DFT results

Formula; Space group; Case; Method; Remark; Electron effective mass [electron masses]
monoclinic SnSiO₄; C2, No. 5; -; LDA; -; 0.59
triclinic K₈TiPbO₈; P1, No. 1; -; GGA-PBEsol; -; 0.78
rhombohedral Li₂TaNbO₆; R3, No. 146; -; mBJ; doubtful; 4.01
BiInSe3; R3m; sheet, 3 layers; LDA; -; 0.33
monoclinic yttrium orthoniobate (YNbO₄); P2/c, No. 13; -; GGA-PBE; -; 1.94
cubic Ba₃CaTi₄O₁₂; Im3̄m, No. 229; -; PBEsol+U; -; 0.63
rhombohedral ZrSiC₂; R3m, No. 160; -; revPBE; -; 0.49
monoclinic BiSbSeTe₂; Pm, No. 6; sheet, 1-layer; r²SCAN+D3(BJ); -; 0.13
monoclinic Li₄Cd₂SnGeS₈; Pm, No. 6; -; GGA-PBE; -; 0.28
orthorhombic CdZn₃Se₂Te₂; Cmm2, No. 35; -; GGA-PBE; -; 0.07
tetragonal hafnium zirconate (HfZrO₄); I4₁/a, No. 88; -; r²SCAN; -; 0.90
OsRu3P8; C2/m; -; GLLB-SC; -; 0.62